WC gives SbAsO2F2 (P1) (remark: doubtful: it includes the strain energy of another functional's geometry) an AsOF–SbOF mixing energy (P21 endmembers as reference) of 14.69 meV atom⁻¹.